DFT results

Task: estimate the rev-vdW-DF2//r²SCAN+rVV10 result for atomic H adsorbed on fluorinated wurtzite ZnO(10-10), with 11.9 F per nm² (θ = 0.75 nm⁻²) (remark: not checked against measurements; a self-trapped state could be lower; the gap nearly closes, so it's sensitive to the cell and method; the surface is metastable, as it has a lower form; a bond of the surface opens).
Answer: adsorption energy E_ads (negative = exothermic) -2.91 eV and E(adsorbate/surface) − E(surface) − ½E(H2) -0.48 eV

Task: estimate the r2SCAN result for a free-standing 1.27 nm thick (10-10) film of TaN (P-6m2) (10 atomic layers, unlike faces with the top one Ta-terminated, 300 K, current along [0001], by projection on atomic spheres) (remark: a slightly lower magnetic state may exist).
Answer: relative contribution of atomic layer 1 from the top (tantalum) to the ballistic conductance 49.4 %, relative contribution of atomic layer 2 from the top (nitrogen) to the ballistic conductance 3.8 %, relative contribution of atomic layer 3 from the top (tantalum) to the ballistic conductance 7.1 %, relative contribution of atomic layer 4 from the top (nitrogen) to the ballistic conductance 1.1 %, relative contribution of atomic layer 5 from the top (tantalum) to the ballistic conductance 6.9 % and relative contribution of atomic layer 6 from the top (nitrogen) to the ballistic conductance 1.3 %